When AgF₈InZr(001) (space group No. 2) is calculated with r2SCAN meta-GGA, the surface energy per unit area is 0.4 J/m2.
We ran r2SCAN+rVV10 on the (111) surface of WSi7Se8S7F (space group P1) (remark: may be polar) and found that its surface energy per unit area is 0.4 J/m2.
When a (201̄) slab of thortveitite (scandium disilicate) is calculated with r2SCAN meta-GGA, the surface energy per unit area is 1.2 J/m2.
We ran r2SCAN+rVV10 on the (001) surface of Ag2Mo4S9 (space group P21) and found that its surface energy per unit area is 0.2 J/m2.
We ran r2SCAN meta-GGA on Bi₂Ge₂O₇(100) (space group No. 12) (remark: perhaps lowered by a distortion) and found that its surface energy per unit area is 0.6 J/m2.
When the (130) surface of LiBaAl3N4 (space group P42/m) is calculated with r2SCAN+rVV10, the surface energy per unit area is 1.4 J/m2.
When BiNa₇S₂(110) (space group No. 109) is calculated with r2SCAN+rVV10, the surface energy per unit area is 0.5 J/m2.
We ran r2SCAN+rVV10 on CdNa₂Te₂(101) (space group No. 72) and found that its surface energy per unit area is 0.4 J/m2.
When Mo₃N₆Ta(112̄3) (space group No. 193) is calculated with r2SCAN meta-GGA, the surface energy per unit area is 2.1 J/m2.
We ran r2SCAN meta-GGA on the (10-11) surface of Ta3Au (space group R-3m) and found that its surface energy per unit area is 2.2 J/m2.
When hP12-tungsten diboride(202̄5) (space group No. 194) is calculated with r2SCAN meta-GGA, the surface energy per unit area is 2.5 J/m2.
We ran r2SCAN+U+rVV10 on GeO₅W(001) (space group No. 85) and found that its surface energy per unit area is 0.5 J/m2.
We ran r2SCAN meta-GGA on Al₂FeRe₂Ti(310) (space group No. 12) and found that its surface energy per unit area is 2.2 J/m2.
We ran r2SCAN meta-GGA on the (110) surface of Pd4Sb (space group I4/m) and found that its surface energy per unit area is 1.3 J/m2.
When Ge₅La₂Ni₃(010) (space group No. 72) (no spin) is calculated with r2SCAN meta-GGA, the surface energy per unit area is 1.0 J/m2.
When the (310) surface of Tl5Cu4Sc10S20 (space group Cmcm) is calculated with r2SCAN+rVV10 (remark: perhaps lowered by a distortion), the surface energy per unit area is 0.7 J/m2.
We ran r2SCAN+U on O₇W₂Y₂(213) (space group No. 88) and found that its surface energy per unit area is 1.5 J/m2.
When the (110) surface of RuN2 (space group Pnnm) is calculated with r2SCAN meta-GGA, the surface energy per unit area is 1.4 J/m2.
When α-germanium telluride(0001) (space group No. 160) is calculated with r2SCAN meta-GGA (remark: may be polar), the surface energy per unit area is 0.2 J/m2.
We ran r2SCAN+rVV10 on InSSeTl(0001) (space group No. 160) (remark: may be polar) and found that its surface energy per unit area is 0.7 J/m2.
When the (101) surface of SrCaI4 (space group P212121) is calculated with r2SCAN+rVV10, the surface energy per unit area is 0.2 J/m2.
We ran r2SCAN meta-GGA on the (110) surface of LiAl16Te8S16 (space group Cm) (remark: perhaps lowered by a distortion) and found that its surface energy per unit area is 0.5 J/m2.
We ran r2SCAN meta-GGA on the (010) surface of FeGeSi30 (space group P1) (no spin) and found that its surface energy per unit area is 1.4 J/m2.
When Mg₉SnTe₂₀Zn₁₀(111) (space group No. 82) is calculated with r2SCAN meta-GGA, the surface energy per unit area is 0.4 J/m2.